Simulation summary

Compound  Symmetry  Theory  Remark  ΔH$_{mix}$ relative to HfB$_{2}$ (P6/mmm) and HfAl$_{2}$ (P6/mmm) [meV/atom]
Hf$_{3}$Al$_{4}$B$_{2}$  R32  hybrid DFT (HSE06)  doubtful: the cell and its end members may not have kept one structure  346.8
Hf$_{3}$Al$_{5}$B  R32  DFT (PBEsol)  doubtful: the cell and its end members may not have kept one structure  254.4
Hf$_{3}$Al$_{2}$B$_{4}$  R32  hybrid DFT (HSE06)  doubtful: the cell and its end members may not have kept one structure  284.1